First-principles data

| compound | symmetry | case | theory | remark | surface energy γ [J m⁻²] |
|---|---|---|---|---|---|
| ordered In₀.₆Al₀.₄P(1 0 0) surface | C2 | 4.5-Å-thick slab | MACE-MPA-0+D3(BJ) (machine-learned potential) | - | 1.14 |
| Cu2ZnO3 | Pmmn | (100) surface, 5.9 Å film | vdW-DF3-opt2 | doubtful: it includes the strain energy of another functional's geometry | 1.07 |
| Y₆MnAs₂(10-10) surface | P-62m | 6.7-Å-thick slab | DFT (r2SCAN) | - | 0.87 |
| FeAl₆Si₂(10-10) surface | P-62m | 11.5-Å-thick slab | DFT (r2SCAN) | - | 0.82 |
| LaNi₉In₂(1 0 0) surface | P4/mbm | 4.1-Å-thick slab | r2SCAN+rVV10 | - | 2.05 |
| orthorhombic LaYO₃(0 0 1) surface | Pnma | 8.8-Å-thick slab | HISS | doubtful: it includes the strain energy of another functional's geometry | 1.25 |
| AgZn4 | Immm | (001) surface, 6.8 Å film | DFT (r2SCAN) | - | 1.16 |
| Rh2Al3 | P-3m1 | (0001) surface, 10.2 Å film | vdW-DF3-opt1 | doubtful: it includes the strain energy of another functional's geometry | 1.66 |
| TiCoAl(0 0 1) surface | Cmcm | 4.0-Å-thick slab | mBEEF | doubtful: it includes the strain energy of another functional's geometry | 2.12 |
| Co₂Ga₂Sn(0001) surface | P-3m1 | 14.6-Å-thick slab | hybrid DFT (HSE06) | doubtful: it includes the strain energy of another functional's geometry | 1.63 |
| CoNiCu₂(11-20) surface | P-6m2 | 4.9-Å-thick slab | MACE-MPA-0 (machine-learned potential) | - | 1.93 |
| Zr₂TiN(1 0 0) surface | Immm | 9.9-Å-thick slab | r2SCAN+SOC | doubtful: it includes the strain energy of another functional's geometry | 2.35 |
| Y₂Zr₂N₃(0 0 1) surface | C2/m | 16.6-Å-thick slab | DFT-PBEsol | - | 1.87 |
| MgPd₂As(0 0 1) surface | Cmcm | 3.6-Å-thick slab | DFT-PBEsol | - | 1.48 |
| YInSnBr₆(11-20) surface | P312 | 3.7-Å-thick slab | DFT (LDA) | doubtful: it includes the strain energy of another functional's geometry | 0.33 |
| BaLa₂O₂(1 0 0) surface | I4/mmm | 8.3-Å-thick slab | DFT-PBEsol | - | 0.57 |
| AgCd₂AlO₄(1 0 0) surface | I-42m | 12.6-Å-thick slab | hybrid DFT (HSE06) | - | 1.21 |
| CoPt₃Cu₃(11-20) surface | R3m | 5.3-Å-thick slab | DFT-PBEsol | - | 2.12 |
| HfPd₄Au₄(0 0 1) surface | I4/mmm | 5.8-Å-thick slab | DFT (r2SCAN) | - | 1.72 |
| Cu₂HfSe₂Te(1 1 0) surface | C2/m | 7.7-Å-thick slab | optB88-vdW | doubtful: it includes the strain energy of another functional's geometry | 0.62 |
| ordered Ga₀.₅Al₀.₅P(0 0 1) surface | P2/m | 6.5-Å-thick slab | hybrid DFT (HSE06) | - | 0.65 |
| CrAl₄(1 0 0) surface | I4/m | 9.7-Å-thick slab | hybrid DFT (HSE06) | doubtful: it includes the strain energy of another functional's geometry | 0.96 |
| Nb₂GaN(10-10) surface | P6₃/mmc | 10.8-Å-thick slab | DFT-PBEsol | - | 2.58 |
| Cs2GeCl4Br2 | I4/mmm | (100) surface, 11.1 Å film | PET-OMAD-S (machine-learned potential) | - | 0.09 |